{"formula": "PbSiC2", "sg": "P3m1", "case": "-1.5% biaxial strain in the (10-10) plane", "xc": "PET-OMat-S (machine-learned potential)", "elastic strain energy [meV per atom]": 6.753, "average in-plane stress (tensile positive) [GPa]": -5.138}
{"formula": "tetragonal MgFe2O4", "sg": "I41/amd", "case": "+1.6% biaxial strain in the (100) plane", "xc": "SevenNet-0 (machine-learned potential)", "remark": "doubtful", "elastic strain energy [meV per atom]": 4.528, "average in-plane stress (tensile positive) [GPa]": 4.091}
{"formula": "cubic ordered Zn0.25Cd0.75O", "sg": "P-43m", "case": "+1% biaxial strain in the (111) plane, other dimensions held", "xc": "PET-OMat-S (machine-learned potential)", "elastic strain energy [meV per atom]": 2.178, "average in-plane stress (tensile positive) [GPa]": 2.164}
{"formula": "trigonal Ta6CN2", "sg": "P312", "case": "+1.6% biaxial strain in the (10-10) plane, other dimensions held", "xc": "PET-OMAD-S (machine-learned potential)", "elastic strain energy [meV per atom]": 12.66, "average in-plane stress (tensile positive) [GPa]": 9.148}
{"formula": "trigonal ordered Mg0.5Zn0.5O", "sg": "P3m1", "case": "+3% shear strain between [1-100] and [11-20]", "xc": "MACE-MPA-0 (machine-learned potential)", "elastic strain energy [meV per atom]": 1.511, "σ_shear [GPa]": 1.313}
{"formula": "tetragonal ordered Sc0.5In0.5N", "sg": "P4/mmm", "case": "-0.75% uniaxial strain along [001]", "xc": "PET-OMat-S+D3(BJ) (machine-learned potential)", "elastic strain energy [meV per atom]": 0.553, "uniaxial stress σ (positive in tension) [GPa]": -1.920}
{"formula": "rhombohedral Ti2NbVN4", "sg": "R3m", "case": "-1.5% biaxial strain in the (10-10) plane", "xc": "MACE-MPA-0 (machine-learned potential)", "elastic strain energy [meV per atom]": 5.414, "average in-plane stress (tensile positive) [GPa]": -6.052}
{"formula": "trigonal TiMo3CN3", "sg": "P3m1", "case": "-2.25% biaxial strain in the (11-20) plane", "xc": "r2SCAN", "remark": "doubtful", "elastic strain energy [meV per atom]": 24.11}
{"formula": "orthorhombic Ti2NbGe6", "sg": "C222", "case": "-2% biaxial strain in the (010) plane", "xc": "PBE", "remark": "doubtful", "elastic strain energy [meV per atom]": 13.22}
{"formula": "wurtzite ZnS", "sg": "P63mc", "case": "-1.6% biaxial strain in the (0001) plane", "xc": "Stillinger-Weber (force field)", "elastic strain energy [meV per atom]": 3.969, "average in-plane stress (tensile positive) [GPa]": -2.246}
{"formula": "orthorhombic CoNi3Si4", "sg": "Pmc21", "case": "+2.4% biaxial strain in the (001) plane, other dimensions held", "xc": "SevenNet-l3i5 (machine-learned potential)", "elastic strain energy [meV per atom]": 14.39, "average in-plane stress (tensile positive) [GPa]": 7.457}
{"formula": "trigonal Cd2OS", "sg": "P3m1", "case": "+3.6% biaxial strain in the (0001) plane", "xc": "rev-vdW-DF2", "elastic strain energy [meV per atom]": 14.65, "average in-plane stress (tensile positive) [GPa]": 2.922}
{"formula": "rhombohedral Ba2OS", "sg": "R-3m", "case": "-1% biaxial strain in the (0001) plane", "xc": "PET-OMat-S (machine-learned potential)", "elastic strain energy [meV per atom]": 1.602, "average in-plane stress (tensile positive) [GPa]": -0.946}
{"formula": "orthorhombic ZnGeN2", "case": "-1% biaxial strain in the (100) plane", "xc": "PBE", "elastic strain energy [meV per atom]": 2.849, "average in-plane stress (tensile positive) [GPa]": -3.497}
{"formula": "orthorhombic NbMo", "sg": "Cmm2", "case": "-1% biaxial strain in the (001) plane", "xc": "PET-OMAD-S (machine-learned potential)", "elastic strain energy [meV per atom]": 2.647, "average in-plane stress (tensile positive) [GPa]": -2.606}
{"formula": "orthorhombic Pt3ZnO6", "sg": "Cmmm", "case": "+1.5% uniaxial strain along [100]", "xc": "PET-OMat-S (machine-learned potential)", "elastic strain energy [meV per atom]": 1.967, "uniaxial stress σ (positive in tension) [GPa]": 3.568}
{"formula": "rhombohedral AgCoO2", "sg": "R-3m", "case": "+4.5% shear strain between [0001] and [11-20]", "xc": "PBE", "elastic strain energy [meV per atom]": 1.471, "σ_shear [GPa]": 0.923}
{"formula": "tetragonal ordered Hf0.5Zr0.5O2", "sg": "P-4m2", "case": "-1.5% biaxial strain in the (001) plane", "xc": "PET-OMat-S (machine-learned potential)", "elastic strain energy [meV per atom]": 9.021, "average in-plane stress (tensile positive) [GPa]": -8.597}
{"formula": "orthorhombic TbIrSi2", "sg": "Immm", "case": "-3% uniaxial strain along [100], other dimensions held", "xc": "PET-OMat-S (machine-learned potential)", "elastic strain energy [meV per atom]": 11.97, "uniaxial stress σ (positive in tension) [GPa]": -7.207}
{"formula": "PtSSe", "case": "nanosheet, +1.5% biaxial strain in its plane", "xc": "MACE-MPA-0 (machine-learned potential)", "elastic strain energy [meV per atom]": 4.658, "average in-plane stress σ2D (+ tensile, − compressive) [N/m]": 1.292}
{"formula": "rock-salt ScN", "case": "-0.8% uniaxial strain along [110]", "xc": "SevenNet-l3i5 (machine-learned potential)", "elastic strain energy [meV per atom]": 0.800, "uniaxial stress σ (positive in tension) [GPa]": -2.807}
{"formula": "monoclinic Zn3S2Se", "sg": "Cm", "case": "-2.4% uniaxial strain along [100]", "xc": "PET-MAD-S 1.6 (machine-learned potential)", "elastic strain energy [meV per atom]": 3.301, "uniaxial stress σ (positive in tension) [GPa]": -2.091}
{"formula": "NaAgClBr", "sg": "R3m", "case": "+1.5% biaxial strain in the (0001) plane", "xc": "PBEsol", "elastic strain energy [meV per atom]": 1.217, "average in-plane stress (tensile positive) [GPa]": 0.629}
{"formula": "Al2PAs", "sg": "R3m", "case": "-3% biaxial strain in the (0001) plane", "xc": "SevenNet-l3i5 (machine-learned potential)", "elastic strain energy [meV per atom]": 21.44, "average in-plane stress (tensile positive) [GPa]": -5.428}
{"formula": "tetragonal HfGeZrTiO8", "sg": "I-4", "case": "+1.6% biaxial strain in the (001) plane", "xc": "PET-MAD-S 1.6+D3(BJ) (machine-learned potential)", "elastic strain energy [meV per atom]": 8.139, "average in-plane stress (tensile positive) [GPa]": 7.632}
{"formula": "rhombohedral In4GaAs2Sb3", "sg": "R3m", "case": "+1% biaxial strain in the (001) plane", "xc": "PBE", "elastic strain energy [meV per atom]": 1.530, "average in-plane stress (tensile positive) [GPa]": 0.794}
{"formula": "cubic ordered GaAs0.25P0.75", "sg": "P-43m", "case": "+1.2% uniaxial strain along [110]", "xc": "PET-MAD-S 1.6 (machine-learned potential)", "elastic strain energy [meV per atom]": 1.104, "uniaxial stress σ (positive in tension) [GPa]": 1.409}
{"formula": "cristobalite-type GeO2", "sg": "P41212", "case": "-1.6% biaxial strain in the (110) plane", "xc": "PBE+D3(BJ)", "elastic strain energy [meV per atom]": 1.150, "average in-plane stress (tensile positive) [GPa]": -0.753}
{"formula": "Ge3C", "sg": "C2/m", "case": "+2% biaxial strain in the (010) plane, other dimensions held", "xc": "SevenNet-0 (machine-learned potential)", "elastic strain energy [meV per atom]": 4.506, "average in-plane stress (tensile positive) [GPa]": 1.951}
{"formula": "tetragonal La2YAl3O9", "sg": "P4/mmm", "case": "+1.5% biaxial strain in the (001) plane, other dimensions held", "xc": "PBE", "elastic strain energy [meV per atom]": 6.670, "average in-plane stress (tensile positive) [GPa]": 6.363}
{"formula": "GaP", "sg": "R-3m", "case": "+1% biaxial strain in the (11-20) plane", "xc": "GFN1-xTB (tight binding)", "elastic strain energy [meV per atom]": 1.959, "average in-plane stress (tensile positive) [GPa]": 1.315}
{"formula": "rhombohedral ordered ZnS0.5Se0.5", "sg": "R3m", "case": "+1.2% uniaxial strain along [0001]", "xc": "PBE", "elastic strain energy [meV per atom]": 0.936, "uniaxial stress σ (positive in tension) [GPa]": 1.125}